{"formula": "Tb2FeCo3", "sg": "R-3m", "xc": "r2SCAN meta-GGA", "spin polarisation of the current, negative for the minority spin [%]": 3, "lowest plasma frequency of any direction [eV]": 3.31, "highest plasma frequency of any direction [eV]": 3.37, "resistivity times mean free path [10⁻¹⁶ Ω m²]": 17.8, "resistivity times mean free path, along the best axis [10⁻¹⁶ Ω m²]": 16.5, "resistivity times mean free path, along the worst axis [10⁻¹⁶ Ω m²]": 18.5}